Calculated properties

With AM05, we obtain for Ag2Cu3Al2 (space group C2/m) (remark: doubtful: it includes the strain energy of another functional's geometry) an E_f of -0.1 eV atom⁻¹.